Calculated properties

Calculations on an O atom (bonded to 2 In and 2 Zn; 3.30 Å from the defect) at an O vacancy (charge +2; the missing O was bonded to 3 In; nearest metals In at 2.3 Å, In at 2.4 Å, In at 3.0 Å, Ga at 3.5 Å and In at 3.6 Å) in reduced-density amorphous InGaZnO4 (ρ = 5.53 g cm⁻³) with HSE06 on r2SCAN geometries (remark: such values missed their lab check; a learned potential made the glass; includes a lasting rearrangement of the glass) yield a ¹⁷O NMR quadrupolar coupling parameter C_Q of 1.16 MHz.
With LAK on r2SCAN geometries, we obtain for an O atom (bonded to 3 In; 3.10 Å from the defect) at interstitial H (charge -1; as H on metal; nearest metals In at 1.9 Å, In at 2.1 Å, In at 3.0 Å, Zn at 3.3 Å and Ga at 3.6 Å) in amorphous In-Ga-Zn-O (In:Ga:Zn = 4:2:3) (remark: such values missed their lab check; a learned potential made the glass; usually not the lowest form at this charge) a ¹⁷O NMR quadrupolar coupling parameter C_Q of 4.61 MHz.